First-principles data

formula	case	functional	lower end of the Cu–Cu bond-length range [Å]	upper end of the Cu–Cu bond-length range [Å]	surface–adsorbate Cu–Cl bond length [Å]
uncovered (111) face of copper	surface Cu atom (bonded to 9 Cu, and to Cl of the adsorbate; 0.1 Å above the adsorbate-free surface's top heavy atom) beside intact adsorbed SiMe3Cl, coverage 1.14 per nm²	r2SCAN+rVV10	2.53	2.54	2.64